First-principles data

When amorphous Se0.6As0.2Sb0.2 is calculated with a learned potential, the mass density (ρ) is 4.732 g cm⁻³, the number density is 32.86 atoms/nm³ and the MCN is 2.497.
When amorphous Ti0.88Al0.12O1.94 is calculated with r2SCAN+rVV10 (remark: a learned potential made the glass), the mass density (ρ) is 3.825 g cm⁻³, the elastic modulus (E) is 121 GPa, the average cation coordination is 5.51, the mean nearest-neighbour bond distance is 1.931 Å and the formation energy is -3.28 eV/atom.
When amorphous Si0.42La0.36Al0.22OxNy (N/(N+O) = 0.2) is calculated with a learned potential, the mass density (ρ) is 4.293 g cm⁻³, the number density is 71.81 atoms/nm³ and the mean coordination of the cations is 5.195.
When amorphous Sb32Ge6S50Te12 is calculated with r2SCAN+rVV10 (remark: a learned potential made the glass), the mass density (ρ) is 4.226 g cm⁻³, the elastic modulus (E) is 19.4 GPa, the average coordination number Z is 2.51, the mean nearest-neighbour bond distance is 2.515 Å and the formation energy is -0.188 eV/atom.
We ran r2SCAN+D3 on amorphous Ge18Si6Te76 (remark: a learned potential made the glass) and found that its calculated band gap E_g excluding band-tail states is 0.93 eV.
We ran r2SCAN+rVV10 on amorphous As10Se80Te10 (remark: a learned potential made the glass) and found that its mass density (ρ) is 4.460 g cm⁻³, its elastic modulus (E) is 13.2 GPa, its average coordination number Z is 2.12, its mean nearest-neighbour bond distance is 2.427 Å and its formation energy is 0.0702 eV/atom.
We ran r2SCAN+rVV10 on amorphous Ge16Sb5Se50Te29 (remark: a learned potential made the glass) and found that its mass density (ρ) is 4.835 g cm⁻³, its elastic modulus (E) is 16.7 GPa, its average coordination number Z is 2.42, its mean nearest-neighbour bond distance is 2.524 Å and its formation energy is -0.0790 eV/atom.
When amorphous Ni0.5Ta0.3B0.2 is calculated with r²SCAN (remark: a learned potential made the glass), the mass density (ρ) is 12.07 g cm⁻³, the average coordination number Z is 11.8, the mean nearest-neighbour bond distance is 2.540 Å and the formation energy is -0.232 eV/atom.
We ran r2SCAN+rVV10 on amorphous Si0.38H0.35N0.27 (mass density 2.561 g cm⁻³) (remark: a learned potential made the glass) and found that its elastic modulus (E) is 144 GPa, its mean nearest-neighbour bond distance is 1.851 Å, its formation energy is -0.409 eV/atom and its pressure P is 8.6 GPa.
We ran r²SCAN on amorphous B12Co61Fe27 (remark: a learned potential made the glass) and found that its mass density (ρ) is 8.216 g cm⁻³, its average coordination number Z is 12.3, its mean nearest-neighbour bond distance is 2.471 Å and its formation energy is 0.0465 eV/atom.
When amorphous Sb26Ge20S49Se5 is calculated with r2SCAN+rVV10 (remark: a learned potential made the glass), the mass density (ρ) is 3.955 g cm⁻³, the elastic modulus (E) is 22.0 GPa, the average coordination number Z is 2.69, the mean nearest-neighbour bond distance is 2.441 Å and the formation energy is -0.185 eV/atom.
When amorphous Ta0.52Bi0.3Ti0.18O2.11 is calculated with r2SCAN+rVV10 (remark: a learned potential made the glass), the mass density (ρ) is 7.518 g cm⁻³, the elastic modulus (E) is 66.7 GPa, the average cation coordination is 5.66, the mean nearest-neighbour bond distance is 2.075 Å and the formation energy is -2.69 eV/atom.